Computed values

Calculations on the (112) surface plane of Ni5CuGe2 (space group No. 123) with RPBE yield a DFT-RPBE adsorption energy E_ads of H of -0.70 eV, a CH3 adsorption energy using the revised PBE functional of Hammer, Hansen and Nørskov of 0.60 eV and an E_ads(H) − E_ads(CH3) (RPBE) of -1.29 eV.
With r2SCAN+rVV10, we obtain for αII-VO(PO4) a crystallographic density Dx of 3.51 g cm⁻³, an energy relative to competing phases of -82 meV atom⁻¹ and an energy of cohesion of 5.72 eV/atom.
With r2SCAN+rVV10, we obtain for LaPdAs (space group P63/mmc) an E_f of -1.40 eV/atom.
With r2SCAN, we obtain for inverse Heusler Fe2CoGe a V/N of 11.5 A^3/atom.
With VASP (PBEsol), we obtain for Al Σ11(113) GB + 2 B a γGB of -0.364 J/m^2, a solute segregation energy of -0.651 eV per solute and a grain boundary expansion of 0.532 angstrom.
With HSE06, we obtain for Si(111) with 1/3 ML each of Br, CN and OH a depth of the valence band maximum below the vacuum level of 6.94 eV and an Eea of 5.81 eV.
With PBEsol, we obtain for Cu3RhCl6 (space group No. 146) a total magnetic moment per atom of 0.00 μB per atom.
With r2SCAN, we obtain for ThCu2P2 (space group No. 164) a total magnetic moment per atom of 0.00 μB per atom.
With r2SCAN, we obtain for TiGeSe (space group P4/nmm) a crystallographic density Dx of 6.46 g cm⁻³, an energy relative to competing phases of 51 meV atom⁻¹, an energy of cohesion of 4.55 eV/atom and a DOS at the Fermi level of 0.24 per eV per atom.
With r2SCAN+U, we obtain for MoPoO6 (space group R-3) a total magnetic moment per atom of 0.00 μB per atom.
Calculations on HfO2: the (−111) surface of monoclinic HfO2 with 5 F and 1 H added, and 2 O removed, structure 73be28 with r2SCAN yield a net change in energy since the start of -1.74 eV.
With the study of a defect (r2SCAN+rVV10, against HSE06's band edges), we obtain for H at an interstitial site in Cs2SiS3 (space group No. 12) a formation energy of the defect with the Fermi level at mid-gap, under growth conditions that favour it of 1.51 eV.
Calculations on CsLu2In3 (space group No. 139) (nonmagnetic calculation) with PBE yield an E_f of -0.20 eV/atom.
Calculations on CaCr4Al8 (space group No. 139) with r2SCAN yield a maximum local magnetic moment of 3.01 Bohr magnetons, a magnetisation μ0M of 0.00 T, a magnitude of the spin polarisation of the Fermi-level density of states of 0.0 % and an energetic preference for ferromagnetism over the lowest-lying alternative ordering of -419 meV per magnetic atom.
With r2SCAN, we obtain for the (103) surface plane of BaNiSi (space group No. 62) (nonmagnetic calculation) an electron work function of 3.07 eV.
Calculations on HfVCrGa4 (space group No. 119) with r2SCAN yield a computed band gap of 0.00 eV.
Calculations on PuRhBi (space group No. 216) with r2SCAN (remark: the magnetic order is undecided) yield a total magnetic moment per atom of 0.00 μB per atom.
With r2SCAN+rVV10, we obtain for the (310) surface plane of SrLa3AlTe3 (space group No. 221) a surface energy σ of 0.80 J/m^2.
With ΔSCF with r2SCAN (spin-purified singlet), we obtain for hBN with C on B(0,0) B(1,0) B(2,0) N(-1,-1) N(0,0) N(1,-1) at (−1, −1)% strain a 0–0 transition energy of 1.784 eV.
With r2SCAN, we obtain for Rb3WO4F (space group I4/mcm) a self-trapping energy of the electron polaron of 1.42 eV, a separation between the self-trapped electron level and the bottom of the conduction band of 3.17 eV and a W-site electron polaron level below the conduction band edge of 3.17 eV.
Calculations on the (001) surface plane of PdAu (space group No. 51) with r2SCAN yield an electron work function of 5.38 eV.
With r2SCAN, we obtain for SrZrF6 (space group No. 166) a total magnetic moment per atom of 0.00 μB per atom.
Calculations on TlAsSe2 (space group No. 4) with r2SCAN yield a total magnetic moment per atom of 0.00 μB per atom.
With r2SCAN, we obtain for ordered Sc0.25Ga0.75N (space group No. 31) an E_f of -0.92 eV/atom.